Computed values

When YSc3Cu4 (Im-3m) is calculated with DFT (LDA), the calculated VBM–CBM gap is 0.0 eV.

When NiCuAl2(110) surface (P4/mmm) (4.1 Å thick film) is calculated with PET-MAD-S 1.6 (machine-learned potential), the surface energy σ is 1.5 J/m2.